Calculated properties

1. WCr10 (C2/m), +0.5% biaxial strain in the (010) plane: r²SCAN longest distance from W to its first shell of neighbours 2.929 Å, strain normal to the (010) plane -0.273 %
2. WMo6 (C2/m), (001)-plane biaxial strain: +0.8%: r²SCAN longest distance from W to its first shell of neighbours 2.754 Å, strain normal to the (001) plane -0.751 %
3. NbW5Mo (Fmm2), (001)-plane biaxial strain: +2.25%: r²SCAN longest distance from W to its first shell of neighbours 3.249 Å, strain normal to the (001) plane -1.885 %
4. WAlO4 (Cmmm), (001)-plane biaxial strain: +1.5%: r²SCAN longest distance from W to its first shell of neighbours 2.009 Å, strain normal to the (001) plane -0.901 %